Calculated properties

When a neutral In-on-P antisite defect (In_P) (site 1 of 4) in GaIn2P3 [#25] (relative to the pure elements, supercell of 24 atoms) is calculated with WC (remark: doubtful: it includes the strain energy of another functional's geometry), the E_f is 2.62 eV.

When the neutral Ge vacancy (V_Ge) in Zn3Sr4Ge [#25] (relative to the pure elements, supercell of 32 atoms) is calculated with DFT-HSE06 (remark: doubtful: it includes the strain energy of another functional's geometry), the E_f is 1.60 eV.

When the neutral Ca vacancy (V_Ca) (site 2 of 2) in CaSb [#189] (36-atom host supercell, Sb-rich regime) is calculated with SevenNet-0 (machine-learned potential) (remark: doubtful), the E_f is 1.13 eV.

When neutral O in an interstitial position (O_i) in CuLa2Si [#160] (relative to the pure elements, supercell of 32 atoms) is calculated with DFT-PBEsol, the E_f is -5.35 eV.

When a neutral Ge-on-Ni antisite defect (Ge_Ni) in NiHf4Ge [#97] (relative to the pure elements, supercell of 24 atoms) is calculated with DFT-r2SCAN, the E_f is -1.38 eV.

We ran BEEF-vdW on a neutral Mg-on-Al antisite defect (Mg_Al) in AlPt5Mg4 [#123] (relative to the pure elements, supercell of 40 atoms) (remark: doubtful: it includes the strain energy of another functional's geometry) and found that its E_f is 0.31 eV.

When the neutral P vacancy (V_P) in La8As3P3N [#166] (relative to the pure elements, supercell of 30 atoms) is calculated with r2SCAN+SOC (remark: doubtful: it includes the strain energy of another functional's geometry), the E_f is 3.87 eV.

We ran DFT-PBEsol on the neutral Ir vacancy (Vac_Ir) in RhIrFeV [#119] (relative to the pure elements, supercell of 32 atoms) (remark: doubtful) and found that its E_f is 3.10 eV.

We ran DFT-PBEsol on the neutral Co vacancy (V_Co) (6-fold site) in Co7Hf4Ge3Si3 [#160] (relative to the pure elements, supercell of 34 atoms) and found that its E_f is 2.93 eV.

When a neutral V vacancy in Ag2AuVS4 [I-42m] (32-atom cell, from the pure elements) is calculated with MS0 (remark: doubtful: it includes the strain energy of another functional's geometry), the E_f is 4.77 eV.

We ran DFT-PBEsol on a neutral As vacancy (next to 6 Hf) in SrHf3As4 [P63/mmc] (48-atom cell, from the pure elements) and found that its E_f is 2.82 eV.

When the neutral Ti vacancy (V_Ti) (site 4 of 4) in Al11NbTi4 [#99] (relative to the pure elements, supercell of 64 atoms) is calculated with optB88-vdW (remark: doubtful: it includes the strain energy of another functional's geometry), the E_f is 1.68 eV.